First-principles data

LAK on r²SCAN geometries gives an O atom (bonded to 2 In and 2 Zn; 3.39 Å from the defect) at interstitial H (charge +1; as a hydroxyl; nearest metals Zn at 2.4 Å, Zn at 2.5 Å, In at 2.6 Å, In at 2.7 Å and In at 2.7 Å) in amorphous ternary oxide containing indium and zinc in a mole ratio of 1 to 3 (remark: such values missed their lab check; a learned potential made the glass) a quadrupole coupling C_Q of ¹⁷O of 2.56 MHz.
PW6B95-D3(BJ)//ωB97X-D3(BJ) gives the protonolysis reaction TaH(CH3O)4(g) + H2(g) → TaH2(CH3O)3(g) + CH3OH(g) (remark: the same calculation in ωB97M-V missed its lab check on transition metals' reaction enthalpies) a reaction enthalpy at 298 K of 141.5 kJ/mol.
HSE06 on r²SCAN geometries gives a Zn atom (bonded to 4 O at 1.95 to 2.05 Å) in amorphous ternary oxide containing indium and zinc in a mole ratio of 1 to 1 (defect-free quenched configuration #7) (remark: such values missed their lab check; a learned potential made the glass; the sign means little, as η is near 1) a quadrupole coupling C_Q of ⁶⁷Zn of 17.2 MHz.
PBEsol predicts that the band of the antisymmetric C-H stretch of CH3 bonded to N (the higher in wavenumber of 2 such; 9 modes per cell) at the reacting site after the step HfCp(NMe2)3 → Hf(C5H5)(NMe2)2* + NMe2* on p(2×2) buckled-dimer reconstruction of clean Si(100) (lateral cell size 1.2 nm²) (remark: not checked against measurements; the product may have lower forms; rough, from few k-points) has an infrared intensity (per cell, summed over both in-plane directions) of 150 km/mol.
r²SCAN+rVV10 gives the removal of one surface atom as Nb(g) on Br/Nb(110) with 4.3 Br atoms nm⁻² adsorbed on the originally clean surface (lateral cell area of 0.92 nm²) (remark: not checked against measurements; an upper bound) a removal energy (at the easiest site found, with any ligands taken from the surface) of 8.04 eV.
r2SCAN predicts that the F_i-Si_Zr complex in baddeleyite (O2Zr) (charge -1, C1 symmetry, atom: the defect's F, with 1 Si and 7 O as neighbours) has an on-site force constant (stiffest axis, with all other atoms held) of 44.5 eV/Å², an on-site force constant (middle axis, with all other atoms held) of 9.04 eV/Å² and an on-site force constant (softest axis, with all other atoms held) of 8.19 eV/Å².
PW6B95-D3(BJ)//ωB97X-D3(BJ) gives the protonolysis reaction GeCl3NH2(g) + NH3(g) → GeCl2(NH2)2(g) + HCl(g) a reaction enthalpy at 298 K of 40.9 kJ/mol.
ωB97M-V/SMD//B3LYP-D4 predicts that H2F3⁻-mediated Si–N bond breaking in the Si(NHSiH3)F2-NHSiH3 cluster model of silicon nitride in water (3 additional explicit H₂O, etchant at 1 mol L⁻¹, associative reaction path) (remark: this method missed its lab check; in ωB97M-V/SMD it lies below a neighboring minimum, so is no barrier from that side) has a Gibbs energy of the fourth transition state relative to the separated reactants (2 H transfers, 25 °C) of -33.5 kJ/mol.